Computed values

Compound & Symmetry & Case & Theory & Change in volume [%] \\
\hline
ordered In0.5Ga0.25Al0.25P & P3m1 & at 2 GPa & HSE06 & -2.427 \\